Crystal & Symmetry & Case & Theory & Average nearest-neighbor distance ⟨d_NN⟩ [Å] & Film thickness (nucleus to nucleus) [Å] & Minimum nearest-neighbour distance [Å] \\
\hline
VGe2 (vanadium digermanide) & I4/mmm & (100) slab, 9.7-Å-thick slab & GGA-PBEsol & 2.555 & 8.331 & 2.479 \\